DFT results

With DFT-r2SCAN, we obtain for At1 Ca2 Na1 O6 (P21/c) an E(VB) − E(VB−1) of 0.00 eV.
Calculations on AlTe (R-3m) with r2SCAN+rVV10 yield an E(VB) − E(VB−1) of 1.23 eV.
With DFT-r2SCAN, we obtain for MgP (P42/mnm) an E(VB) − E(VB−1) of 0.00 eV.
Calculations on C10H7FN2O2 (P21) with r2SCAN+rVV10 yield an E(VB) − E(VB−1) of 0.00 eV.
With r2SCAN+rVV10, we obtain for cubic perovskite CsCdBr3 (Pm-3m) an E(VB) − E(VB−1) of 0.00 eV.
With DFT-r2SCAN, we obtain for calcium zirconium hexafluoride (CaZrF6) (Cmme) an E(VB) − E(VB−1) of 0.05 eV.
With r2SCAN+rVV10, we obtain for C11H8N4O7 (P-1) an E(VB) − E(VB−1) of 0.47 eV.
Calculations on Au1 I4 Na1 O12 (P21/c) with DFT-r2SCAN yield an E(VB) − E(VB−1) of 0.00 eV.